DFT results

formula  space group  system  functional  remark  formation energy [eV per atom]
TiSiO4  P2  -  GGA-PBEsol  -  -2.9
La2PtTiS6  Fm-3m  -  GGA-PBE  -  -1.2
ordered SnS1.25Se0.25Te0.5  Cm  -  GGA-PBE  doubtful: it includes the strain energy of another functional's geometry  -0.3
InGaSe2  R3m  -  PET-MAD-S 1.6+D3(BJ) (machine-learned potential)  -  -0.7
Ge3HfTi2O9  P4mm  -  GGA-PBE  -  -2.2
ordered In0.25Al0.75N  P3m1  -  PET-OMat-S+D3(BJ) (machine-learned potential)  -  -1.1
Ti7C2N5  C2/m  C2/m ordered phase, 52% dissimilar pairs  optB88-vdW  doubtful: it includes the strain energy of another functional's geometry  -1.7
ordered AgTa0.5Nb0.5O3  C2  -  SevenNet-l3i5 (machine-learned potential)  -  -1.9